| formula | symmetry | functional | result |
|---|---|---|---|
| Zr9Mo4Fe intermetallic | P63/mmc, #194 | r2SCAN | states at the Fermi level per eV per atom of its element (Zr 4d) 0.78; states at the Fermi level per eV per atom of its element (Mo 4d) 0.78; states at the Fermi level per eV per atom of its element (Fe 3d) 0.95 |
| Ca5Sn2Te2 | Cmce | r²SCAN+SOC | valence spin splitting 0.00 meV; valence spin splitting coefficient α 0.00 eV Å; conduction spin splitting 0.00 meV; conduction spin splitting coefficient α 0.00 eV Å |
| HfTaCu2Ge4 | P4mm | r2SCAN | mean Bader charge (Hf) 1.55 e; mean Bader charge (Ta) 1.17 e; mean Bader charge (Cu) -0.11 e; mean Bader charge (Ge) -0.62 e |
| Ta2PtSe2S4 | C2/m, #12 | r²SCAN+rVV10 | elastic constant (C46) -3.1 GPa |